Calculated properties

* NaVTiO4 in Pnma: PBE+U ΔEf -2.86 eV atom⁻¹
* WSeTe, sheet: r2SCAN meta-GGA (remark: doubtful: it includes the strain energy of another functional's geometry) ΔEf -0.28 eV atom⁻¹
* rock-salt lanthanum monoselenide: DFT (PBE) ΔEf -2.00 eV atom⁻¹ [experiment: formation enthalpy = -398.5 kJ/mol (298 K)]
* InCd₂ScO₅ in P6₃/mmc: DFT (PBEsol) ΔEf -1.83 eV atom⁻¹
* NbTaP₂ in P3m1: revPBE ΔEf -0.15 eV atom⁻¹
* hafnium nitride (HfN) in P6₃/mmc: r2SCAN meta-GGA (remark: doubtful: it includes the strain energy of another functional's geometry) ΔEf -1.87 eV atom⁻¹ [experiment: HfN (Fm-3m): formation enthalpy = -369.2 kJ/mol (298.15 K)]
* Pt₄S₃Se₅ in P3m1: MS2 (remark: doubtful: it includes the strain energy of another functional's geometry) ΔEf -0.33 eV atom⁻¹
* WSnS₂Se₂ in P6̄m2: PBE+D3(BJ) ΔEf -0.35 eV atom⁻¹
* AlGa5N6 in P31m: WC (remark: doubtful: it includes the strain energy of another functional's geometry) ΔEf -0.89 eV atom⁻¹
* P4O3S3 in C2: PBE+D3 ΔEf -0.77 eV atom⁻¹
* zinc telluride (ZnTe) in P6₃/mmc: DFT (PBE) ΔEf -0.15 eV atom⁻¹ [experiment: ZnTe (F-43m): formation enthalpy = -117.6 kJ/mol, or -0.6094 eV/atom]
* PbAl2TiO6 in R32: r2SCAN meta-GGA ΔEf -2.63 eV atom⁻¹
* HgBa₂B₂O₆ in R3̄m: PBE+D3(BJ) (remark: doubtful: it includes the strain energy of another functional's geometry) ΔEf -2.33 eV atom⁻¹
* NiYSi₃ in Cmmm: DFT (PBE) ΔEf -0.69 eV atom⁻¹
* Co₆TaNb in P4/mmm: r2SCAN meta-GGA (remark: doubtful: it includes the strain energy of another functional's geometry) ΔEf -0.03 eV atom⁻¹
* ZnPbSe₂ in R3̄m: r2SCAN meta-GGA ΔEf -0.56 eV atom⁻¹
* cadmium hafnate (CdHfO₃) in C2/m: optB86b-vdW (remark: doubtful: it includes the strain energy of another functional's geometry) ΔEf -2.65 eV atom⁻¹
* W₂Se₃S in R3m: rev-vdW-DF2 ΔEf -0.65 eV atom⁻¹
* Ge₃Hf₃N₈ in P6̄: MACE-MPA-0 (machine-learned potential) ΔEf -0.77 eV atom⁻¹
* ZnCd₃S₃Se in R3m: DFT (PBEsol) ΔEf -0.64 eV atom⁻¹
* AlIn₂Cu₃O₆ in C2/m: r2SCAN meta-GGA (remark: doubtful: it includes the strain energy of another functional's geometry) ΔEf -1.59 eV atom⁻¹
* Al₄PAs₃ in Pc: MACE-MPA-0 (machine-learned potential) ΔEf -0.52 eV atom⁻¹
* Pb₃C₂Ge in P3m1: r2SCAN meta-GGA ΔEf 1.12 eV atom⁻¹
* Sn4Ge7Si in P3m1: DFT-LDA ΔEf 0.09 eV atom⁻¹
* WC in P63mc: DFT (PBEsol) ΔEf 0.48 eV atom⁻¹ [experiment: WC (α, P-6m2): formation enthalpy = -9.67 kcal/mol (298.15 K)]
* ZnCdSe₂ in P3m1: DFT-LDA ΔEf -0.52 eV atom⁻¹
* Sn2WMoS8 in Pmm2: r2SCAN+rVV10 (remark: doubtful: it includes the strain energy of another functional's geometry) ΔEf -0.44 eV atom⁻¹
* Ag3Cu3Al2 in Pm: DFT (PBE) (remark: doubtful: it includes the strain energy of another functional's geometry) ΔEf -0.03 eV atom⁻¹
* FeCaO₂ in P4/mmm: DFT (PBEsol) ΔEf -2.10 eV atom⁻¹
* Ti₄C₃N in R3̄m: DFT (PBE) (remark: doubtful: it includes the strain energy of another functional's geometry) ΔEf -1.12 eV atom⁻¹
* tetragonal zirconia: optB86b-vdW (remark: doubtful: it includes the strain energy of another functional's geometry) ΔEf -3.68 eV atom⁻¹ [experiment: ZrO2 (phase not stated): formation enthalpy = -258.2 kcal/mol, or -3.732 eV/atom (298 K)]
* Zr₃Si₅C₈ in P3m1: r2SCAN meta-GGA (remark: doubtful: it includes the strain energy of another functional's geometry) ΔEf -0.12 eV atom⁻¹